First-principles data

Q: What does a photodiode's simulation (drift-diffusion, with HSE06's gap and AMSET on r2SCAN's bands) give for Se8S (C2, monoclinic) (wavelength: 580, thickness: 500, diameter: 5, bias: 0, gap: HSE06, bands: semilocal)?
A: The QE (λ = 580 nm) is 99 % and the saturation current density J_sat is 5733.2 A/cm².